Computed values

monoclinic Ge2MoSi2Ti (space group C2), ε_biax = -1.2% in the (100) plane; PBEsol; volume 14.1 Å3/atom